When cubic GaAl₃N₄ (space group P4̄3m) (under 4 GPa pressure) is calculated with r²SCAN, the volume is 10.6 Å³/atom.

When trigonal MoSnSi (space group P3₂12) (-3% (0001) biaxial strain) is calculated with HSE06@PBE, the calculated E_g is 0.67 eV.